DFT results

[r2SCAN+rVV10//rev-vdW-DF2] reaction 9/2 [Cu(Me-amd)]2(g) + 13 Al(CH3)3(g) → Cu9Al4(s) + 9 Al(Me-amd)(CH3)2(g) + 21 CH3(g), Me-amd: N,N'-dimethylacetamidinate (remark: this method missed its lab check, putting depositions too far uphill): thermodynamic driving force as ΔG of reaction at 200 °C, each gas at 1 bar = 1.01 eV, thermodynamic driving force as ΔG of reaction at 300 °C, each gas at 1 bar = -0.75 eV